1. cubic GaAl3P4 in P-43m, Bi_P, ordered alloy: DD-RSH-CAM distance from the Bi atom to its nearest neighbour, Al (charge +1) 2.65 Å, displacement of the Bi atom from the lattice site (charge +1) 0.09 Å, distance from the Bi atom to its nearest neighbour, Al (charge 0) 2.61 Å, displacement of the Bi atom from the lattice site (charge 0) 0.02 Å
2. manganese at the (10-11)[1-210] symmetric tilt grain boundary in hcp ruthenium, one solute per 0.66 nm² of GB, occupying the Ru site that is most compressed: r2SCAN (remark: this method missed its lab check) segregation energy from a substitutional site in bulk Ru (negative if bound) -0.24 eV
3. polar orthorhombic (Pca21) Hf0.25Zr0.75O2 with Y on 12.5% of the cation sites and compensating vacancies on 3.12% of the O sites, stress-free, one quasi-random Zr21Hf7Y4O62 cell, single domain, axis 1 the long one and 3 along the polarization as counted from fluorite: PBEsol (remark: not checked against measurements; a more distorted form of the stress-free polar phase is lower) elastic constant C44 59 GPa, elastic constant C55 60 GPa, elastic constant C66 94 GPa
4. gas-phase dissociation CF3CF=CH2⁻ → CF3 + CH2=CF⁻, parent molecule: 2,3,3,3-tetrafluoropropene: ωB97M-V//ωB97X-D3(BJ) (remark: not checked against measurements; the ion is at best metastable) dissociation energy at 0 K 2.68 eV